DFT results

- short-circuited TiN(111)/Al<sub>0.67</sub>Sc<sub>0.33</sub>N(0001)/TiN(111) capacitor with a wurtzite film and Ti-terminated electrodes, 8 cation planes thick, ordered alloy with zigzag chains of the rarer cation, rock-salt TiN strained to fit the film, abrupt single-domain model, with Ru in place of the metal of the electrode's first plane at its top interface, polarized toward the top interface, at the interface that the polarization points toward: r²SCAN+rVV10 (remark: not checked against measurements; the electrode is strained by up to 5.6%) 2D density of N(film)···Ru(electrode) close contacts 3.6 per nm², minimum distance between N in the film and Ru in the electrode 2.30 Å, mean contact distance d(N_film–Ru_electrode) 2.30 Å, 2D density of Al(film)···Ru(electrode) close contacts 14.5 per nm², minimum distance between Al in the film and Ru in the electrode 2.66 Å, mean contact distance d(Al_film–Ru_electrode) 2.70 Å